DFT results

crystal, space group, system, functional, substitutional energy [eV]
ZnCrNiO4, No. 74, "S dopant on an O site (next to 1 Cr, 2 Ni and 1 Zn), substituted fraction x = 1/16", hybrid DFT (HSE06), 2.31
FeRhCoGa, No. 216, "Zn dopant on a Ga site, substituted fraction x = 1/8", DFT (PBEsol), 0.49